Simulation summary

Crystal, Space group, Case, Functional, Remark, Result, experimental value
S4SnZr, No. 10, "nanosheet, 2 layers", LDA, doubtful, E_vac − EF 6.65 eV, -
ordered In0.5Al0.5P0.5As0.5, No. 25, -, r²SCAN, -, average volume per atom 24.2 Å³/atom, -
CuAu-ordered Ga0.5Al0.5As, -, "As-site Ge, 1 in 16", PW91, doubtful: it includes the strain energy of another functional's geometry, substitution energy E_sub 1.44 eV, -
Li2MgMn3O8, No. 166, "neutral H at an interstitial site, 28-atom cell", PBEsol, -, net magnetic moment of the simulation cell (spin only) 17 μ_B; max. atomic spin moment ms 2.689 μ_B, -
GaO6Y3, No. 146, -, PBEsol, -, "isotropic shear modulus μ (Hill approximation) 61.16 GPa; aggregate Young's modulus Y (VRH) 161.7 GPa; max. Γ phonon freq. (computed cell) 607.0 cm-1; energy of mixing ΔE_mix (reference states: Y2O3 and Ga2O3, both in space group R-3c) 53.54 meV/atom; νH 0.322; longitudinal wave speed cL in a polycrystal 6.483 km/s", -
Ta, Im-3m, "(110) surface, 18.8 Å film", EAM (force field), -, γ_surf 1.97 J/m2, "Ta (bcc, Im-3m): mean surface energy = 2.8 J/m²"
S2W, -, "W-site vanadium in a sheet, 8.33% V", LDA, -, computed largest energy gap near the Fermi level 1.710 eV; computed energy of the lowest unoccupied state relative to the highest occupied state 0.000 eV, -
B4ReV, No. 187, -, PBEsol, -, a 2.852 Å; unit-cell edge length c 7.507 Å; density 8.808 g/cm3; mean distance to the closest neighbouring atom 1.916 Å; minimum atomic pair distance r_min 1.772 Å, -
Al3Sb2As, P3m1, "(11-20) surface, 6.4 Å film", HSE06@PBE, -, VBM depth below vacuum 5.39 eV, -
GeSi3C3Sn, Cm, -, LDA, -, D(E) averaged from about 0.4 eV below to about 0.4 eV above EF 0.090 states/eV per atom, -
ordered Ta0.25Nb0.75N, No. 187, "(11-20) face, 4.4 Å film", r²SCAN, doubtful: it includes the strain energy of another functional's geometry, γ_surf 2.73 J/m2, -
Bi3Se4, No. 166, "nanosheet, 1 layer", PBE+D3(BJ), -, E_vac − EF 4.51 eV, -